DFT results

formula & system & functional & remark & methyl Hirshfeld spin population & Hirshfeld ρs(CO ligand) \\
\hline
gaseous MoCpMe(CO) & name: carbonyl(cyclopentadienyl)(methyl)molybdenum & ωB97X-D3(BJ) & a ground state's spin is unsure & 0.08 & 0.19 \\